Within r2SCAN+rVV10, an Al atom (bonded to 3 H and N, and to O of the surface) of intact adsorbed AlH3(NMe3) on hydroxylated α-Al2O3(0001) surface with 15.3 bridging OH groups per nm² (coverage 0.73 × 10¹⁴ cm⁻²) is found to have a smallest bond length d(Al–H) of 1.62 Å, a longest Al–H bond of 1.64 Å, an interatomic distance between bonded Al and N atoms of 2.22 Å, a d(Al–O_surf) of 1.99 Å and a height z (z = 0 at the top heavy atom of the adsorbate-free surface) of 2.1 Å.
Vacancy-assisted Ga migration in AlOs (space group Pm-3m) (Os-site substitutional–vacancy pair, vacancy also on the Os site) was studied in PBEsol on r2SCAN geometries (remark: not checked against measurements; an upper bound; activation energies built on it missed their lab check), where its activation energy for migration in three dimensions equals 3.18 eV and its highest transition-state energy among the impurity hops, referenced to the ground-state impurity–vacancy complex equals 2.40 eV.
Within r2SCAN+rVV10, perovskite BaTiO3 with 1 Ca for Ba and 1 Zr for Ti in 8 formula units (one quasi-random cell, stress-free, space group R3m, pseudocubic axes a ≤ b ≤ c) (remark: not checked against measurements) is found to have a lattice constant a of 4.017 Å, a lattice constant b of 4.017 Å, a unit cell parameter c of 4.017 Å, a cell volume divided by the number of formula units of 64.81 Å3, an average M–X–M angle between connected octahedra of 172.3 degrees and a maximum deviation from 90° of the angles between lattice vectors of 0.2 degrees.
An O atom (bonded to 2 In and 2 Ga at 1.91 to 2.39 Å) in non-crystalline In-Ga oxide of metal composition In:Ga = 1:2 (defect-free quenched configuration #3) was studied in LAK on r2SCAN geometries (remark: such values missed their lab check; a learned potential made the glass), where its ¹⁷O QCC (C_Q) equals 2.66 MHz.
splitting of Al(CH3)3* into Al(CH3)2* and CH3* on the (0001) face of ruthenium with preadsorbed oxygen at 9.8 × 10¹⁴ cm⁻² (supercell area of 1.02 nm²) was studied in optB88-vdW//rev-vdW-DF2 (remark: the same calculation in rev-vdW-DF2 missed its lab check on clean surfaces' barriers; any barrier to entering the layer is left out; no saddle, as the path falls straight to the products; the top lies below the separated reactants or products), where its apparent barrier along the proposed path, referenced to the gas-phase reactant equals -1.60 eV.
Within RPBE//rev-vdW-DF2, the splitting of an acac ligand from adsorbed Ir(acac)3, giving adsorbed Ir(acac)2 and co-adsorbed acac, on the iridium (111) surface precovered with 3.7 NH per square nanometre (1.61 nm² cell, acac: acetylacetonate) (remark: the layer has a lower arrangement that the search missed; the search may have missed a lower arrangement of the layer; the reactant is unbound in this method, so this means little) is found to have an activation energy (E_a) relative to the adsorbed reactant state of 1.86 eV.
HfS2, P-3m1 phase, with 5.56% of S replaced by As (1.7 × 10^21 cm^-3) (bulk layered compound, periodic impurities in the neutral charge state, lattice vectors from r2SCAN+rVV10 before doping, SOC off) was studied in TASK on r2SCAN+rVV10 geometries (remark: not checked against measurements; its carriers are neither clearly free nor bound; the valence band edge is ill-defined), where its mean energy of the majority-spin As p level in the valence band (above the valence band edge) equals -0.05 eV, its bottom of the majority-spin As p level in the valence band (above the valence band edge) equals -0.68 eV, its top of the majority-spin As p level in the valence band (above the valence band edge) equals 0.41 eV, its filling of the majority-spin As p level in the valence band equals 98 % and its share on As of the majority-spin As p level in the valence band equals 30 %.
The [0001] step on the (10-10) surface of cobalt (space group P63/mmc) (monolayer-high step on the unreconstructed (6-1-50) vicinal surface, 13.5 Å wide terraces with closely spaced top two planes, edge termination second lowest in PBEsol energy, with 5-fold coordinated Co as its least coordinated atom) was studied in r2SCAN+rVV10 on rescaled PBEsol geometries (remark: this method missed its lab check; a single point with large forces left, so relaxing it would change the energy), where its step formation energy E_step per unit cell along the step equals 1019 meV and its formation energy per unit length of step edge equals 254.6 meV/Å.
Within LAK ΔSCF on r2SCAN geometries, an In atom (neighbours O at 2.05, 2.05, 2.23, 2.28, 2.38 and 2.40 Å; nearest metal Ga at 3.10 Å) in amorphous In-Ga-Zn oxide (In:Ga:Zn = 10:1:1) (defect-free, quenched sample 7) (remark: not checked against measurements; a learned potential made the glass) is found to have a XPS chemical shift ΔE_b of the In 3d level relative to its mean in the defect-free film of 0.20 eV.
Within one-shot HSE06 on r2SCAN+rVV10 orbitals and geometries, a slab model of the tetragonal HfO2 (101) surface (P42/nmc, free-standing, 6 cation layers) (indexed on a 3.6 × 3.6 × 5.2 Å cell, with 2 H2O taken up on each face, doped with 1 Ti for Hf per 45 Å² cell, dopants in the second cation layer at the face with the lower vacuum level before doping) (remark: the same calculation in r2SCAN+rVV10 missed its lab check; the doped film is only metastable) is found to have a Ti seg. energy vs. mid-film position (favorable when negative) of -0.184 eV per Ti.
loss of SiH3 from adsorbed SiH3CH3, giving CH3* and SiH3*, on Si-terminated CoSi2(111) already carrying 6.3 CH2CHCH2 per nm² (supercell area of 1.12 nm²) was studied in r2SCAN+rVV10//rev-vdW-DF2 (remark: the same calculation in rev-vdW-DF2 missed its lab check on clean surfaces' barriers; the surface itself rearranges; the layer rearranges into a higher form than its reference, and a lower one may exist; the barrier may be too high, as the path starts above the reactants' lowest state; a structure isn't fully relaxed; the search may have missed a lower arrangement of the layer; the barrier may be too low, as DFT didn't follow the whole path), where its transition-state energy relative to the separately adsorbed products equals 2.44 eV.
A La–La defect pair (La(Hf)–La(Hf)) in zircon-type hafnium silicate (charge 0, spin 1, about C1 symmetry, nucleus: Hf with 8 O at 2.03 to 2.30 Å, 2.09 Å from the atom with the most spin) was studied in HSE06 (remark: the defect's images may have set the spin's place), where its ∫(ρ↑ − ρ↓) dV over the atom's Voronoi cell equals -0.012 electrons, its l = 1 component of the spin population in the atom's PAW sphere equals -0.001 electrons and its d-projected spin magnetization within the atom's PAW sphere equals -0.012 electrons.
Substitutional In on the B site at the As-core 90° Shockley partial in boron arsenide (space group F-43m) (Burgers vector 1/6⟨112⟩, line along ⟨110⟩, glide plane (111), core structure: glide set, with the double-period reconstruction, one defect per 13.5 Å of line) was studied in HSE06 on r2SCAN geometries (remark: the same calculation in r2SCAN missed its lab check in Si; the core shifts or is rebuilt, so it depends on the defects' spacing; includes the potential of a charged line, which depends on the cell), where its binding energy of the defect to the dislocation, positive for attraction, Fermi level 46% of the way from VBM to CBM, charge state -2 at the core vs 0 in the bulk equals 2.00 eV.
Within HSE06 ΔSCF on r2SCAN+rVV10 geometries, a surface Hf atom (bonded to 6 O and H; 1.7 Å below the adsorbate-free surface's top heavy atom) beside intact adsorbed Hf(NEt2)4 on OH-terminated m-HfO2(-111) (terminal OH: 2.3 nm⁻², bridging OH: 2.3 nm⁻²) (coverage 0.57 × 10¹⁴ cm⁻²) (remark: its lab check passed, but had no case like this; its calibration, in a metal, may not carry over; at best metastable, as a reacted form is lower; less sure, as electrons probably drifted into a level that the hole pulls down; less sure for a transition metal in a compound) is found to have a Hf 4f7/2 binding energy (referenced to the vacuum level of the adsorbate-free surface, calibrated to one measured line) of 21.44 eV.
An O atom (neighbours Ga at 1.84 Å (which has 4 O), Zn at 1.92 Å (4 O), Zn at 2.04 Å (4 O), Zn at 2.39 Å (4 O); 2.91 Å from the defect) at an O vacancy holding one H (charge -1; as H on metal; the missing O was bonded to 1 In, 1 Ga and 1 Zn; nearest metals Ga at 1.5 Å, Zn at 1.9 Å, In at 2.0 Å, Zn at 3.4 Å and Zn at 3.7 Å) in amorphous In-Ga-Zn-O (In:Ga:Zn = 2:1:2) was studied in LAK ΔSCF on r2SCAN geometries (remark: not checked against measurements; a learned potential made the glass; it may ionize in a larger cell; metals trap two of the electrons, and in HSE06 such forms are almost never as stable as charge +1; without the cell's charged background, about 0.2 eV higher per unit of positive charge), where its XPS chemical shift ΔE_b of the O 1s level relative to its mean in the defect-free film equals 0.48 eV.
SiBrN(CH3)2* decomposition to SiN(CH3)2* + Br* on the Si termination of C49-TiSi2(021) in the a < c < b cell setting was studied in rev-vdW-DF2, where its Si-Br bond length in the transition state (breaking bond) equals 2.66 Å, its modulus of the imaginary harmonic frequency of the transition structure on a rigid slab equals 43 cm-1, its net charge on the adsorbate at the saddle point (Bader partitioning) equals -0.32 e and its change in forward activation energy on including zero-point energy equals -0.04 eV.
The band of the O-H stretch of weakly hydrogen-bonded OH bonded to two Zn (the lower in wavenumber of 2 such; one mode per cell) at the reacting site before the step O-MoO2Cl* + H2O → O-MoO2(OH)* + HCl (earlier: MoO2Cl2 binds at O-H and loses Cl as HCl) on a-InGaZnO4 (6.9 OH/nm²) (1.2 nm² surface cell) was studied in PBEsol (remark: one small patch, and a learned potential made the glass), where its average length of the bonds undergoing the stretching vibration equals 1.002 Å.
Br at the Σ5 (210)[001] symmetric tilt grain boundary in bcc Mo (one solute atom per 0.89 nm²) was studied in RPBE (remark: only its sign in r2SCAN was checked against measurements), where its Rice-Wang ΔW_sep per solute, most favorable free-surface site on either side of the fracture (< 0 embrittling) equals -4.63 eV.
Within rev-vdW-DF2, the reaction 5 Ti(CH3)2Cp2(g) + 6 Si2Cl6(g) + 20 H2(g) → Ti5Si3(s) + 9 SiCl4(g) + 30 C2H4(g) (remark: this method missed its lab check, putting depositions too far uphill) is found to have an electronic energy of reaction of 6.63 eV, a reaction free energy ΔG(T = 200 °C, p_i = 1 bar for each gas) of -0.10 eV, a reaction free energy ΔG(T = 300 °C, p_i = 1 bar for each gas) of -1.93 eV and a reaction free energy ΔG(T = 400 °C, p_i = 1 bar for each gas) of -3.64 eV.
Within PBEsol on rescaled r2SCAN geometries, a freestanding 0.97 nm thick membrane with (010) surface orientation, made of hafnium disilicide (space group Cmcm) ([100] transport at 300 K, 6 atomic layers, two Si-terminated surfaces with an as-cut outer Si–Hf interlayer distance of 2.10 Å) (remark: not checked against measurements) is found to have a width-normalised ballistic conductance for a chemical potential shift of -0.2 eV of 11.5 G₀/nm, a width-normalised ballistic conductance for a chemical potential shift of -0.1 eV of 11.5 G₀/nm, a width-normalised ballistic conductance for a chemical potential shift of +0.1 eV of 10.5 G₀/nm and a width-normalised ballistic conductance for a chemical potential shift of +0.2 eV of 9.10 G₀/nm.
Ga on As's site next to Ga on As's site in zinc-blende GaAs (space group F-43m) (charge +1, spin 1/2, about Cs symmetry, nucleus: Ga with 4 Ga at 2.56 to 2.91 Å, part of the defect and with the most spin) was studied in HSE06 (remark: the ground state is unsure), where its ∫(ρ↑ − ρ↓) dV over the atom's Voronoi cell equals 0.241 electrons, its PAW-sphere s spin population of the atom equals -0.007 electrons, its l = 1 component of the spin population in the atom's PAW sphere equals 0.204 electrons and its d-projected spin magnetization within the atom's PAW sphere equals 0.010 electrons.
the TiN/Al0.67Sc0.33N/TiN stack in short circuit ((0001)-oriented wurtzite film, Ti-terminated (111) electrodes) (8 cation planes thick, ordered alloy with zigzag chains of the rarer cation, rock-salt TiN strained to fit the film, abrupt single-domain model, with 1/3 H added for each outermost cation at its top interface, polarized toward the top interface) was studied in PBEsol with a finer k-mesh on r2SCAN+rVV10 geometries (remark: not checked against measurements; the electrode is strained by up to 5.6%; includes any change in the interface's reconstruction), where its energy change from the stoichiometric interface, relative to H2 at 0 K, uncorrected equals -1.08 eV per H added.
Within r2SCAN molecular dynamics, one impact of a neutral 75 eV Ar atom on Si(100)-(2×1), with one Cl on each dimer atom (incident along the normal, aimed at a point 0.1 Å from the highest atom, which is Cl, on a line that passes 0.10 Å from Cl 1.9 Å above the top and 0.67 Å from Si at the top, slab at 0 K, depths below the host's highest atom, negative above it) (remark: the slab is thin for this impact; one trajectory, not a mean) is found to have a depth coordinate of the projectile at time 37.2 fs of -2.72 Å, a depth coordinate of the projectile at time 69.6 fs of -2.77 Å, a depth coordinate of the projectile at time 152.2 fs of -3.18 Å, a depth coordinate of the projectile at time 236.2 fs of -3.85 Å, a depth coordinate of the projectile at time 278.2 fs of -4.25 Å and a depth coordinate of the projectile at time 362.2 fs of -5.26 Å.
the reaction Rh(EtCp)(chd)* → Rh(cyclo[C(CHCH3)CHCHCHCH])(chd)* + H* on Rh(100) (chd: 1,3-cyclohexadiene) was studied in harmonic transition-state theory on RPBE//rev-vdW-DF2 (remark: a bond is so stretched that an adsorbate may be little more than its pieces; an adsorbate's ring lies on the surface, and has nearly left its metal), where its log₁₀(k_−1/s⁻¹), reverse step, per site with θ = 1 for each reacting adsorbate, T = 300 °C equals -5.9.